Simulation summary

BeCu2Se4Si(001) surface in I-42m, tetragonal
functional: DFT-r2SCAN
surface energy: 0.51 J/m^2

Ga3N4Zn2(010) surface in Pbam, orthorhombic
functional: DFT-r2SCAN
surface energy: 0.98 J/m^2

HgCd3Se4 in P63mc
functional: DFT-HSE06
calculated minimum vertical gap between the valence and conduction bands: 1.12 eV

GeNiTi half-Heusler
functional: r²SCAN+rVV10
volume per atom: 14.7 Å³ per atom

Au3Lu3Sb4 in I-43d, cubic
functional: DFT-r2SCAN
density: 11.31 g cm⁻³
E_hull (compound itself excluded from the hull): -13 meV atom⁻¹
crystal binding energy relative to isolated atoms: 4.11 eV/atom

Ba3NiO4 in R-3, rhombohedral
functional: r²SCAN+U
volume per atom: 18.5 Å³ per atom

BaOSZn in P63mc, hexagonal, bands: hse06, direction: fastest, kelvin: 300, field: 100, length: 50, deformation: 0.77
functional: ensemble Monte Carlo (on r²SCAN's valleys corrected by HSE06, with an input set by hand)
remark: with an input chosen by hand
peak electron drift velocity: 1.79 10⁷ cm/s
electric field to reach 90% of the maximum electron drift velocity: 170 kV/cm
threshold field Eth for peak electron velocity: 220 kV/cm
electron velocity roll-off from the peak field Ep to 2E_p: 32 %
electron vd (100 kV/cm): 1.12 10⁷ cm/s
average energy per electron in an electric field of 100 kV/cm: 0.064 eV

HfPt2 in Fm-3m, cubic
functional: DFT-r2SCAN
E_f: -0.80 eV/atom

PtSi2As2 in P21/c
functional: r²SCAN+rVV10
volume per atom: 18.2 Å³ per atom

AsP2Ru3Ti3(11-21) surface in P-62m, hexagonal
functional: r²SCAN+rVV10
surface energy: 1.95 J/m^2

1T-MoS2 in P-3m1
functional: r²SCAN+rVV10
density: 4.96 g cm⁻³
E_hull (compound itself excluded from the hull): 293 meV atom⁻¹
crystal binding energy relative to isolated atoms: 4.75 eV/atom
density of states at the Fermi level: 0.36 per eV per atom
observed: MoS2 (P63/mmc): cohesive energy 5.13 eV per atom (heats of formation); MoS2 (hexagonal, P63/mmc): density 5060 kg/m³ (298 K)

FeKO4Pt in P2/m, monoclinic
functional: r²SCAN+U
volume per atom: 14.5 Å³ per atom